Simulation summary

DFT (PBEsol) predicts that AgCo (space group P2/m, monoclinic) (same cell size and shape as CoCu) has a ⟨d_NN⟩ of 2.435 angstrom and an average distance from the Ag site to its 12 nearest neighbors of 2.496 angstrom. SevenNet-l3i5 (machine-learned potential) predicts that MoSe₄Ti (space group P6̄m2, hexagonal) (remark: doubtful: it includes the strain energy of another functional's geometry) has a formation energy of -0.8 eV per atom.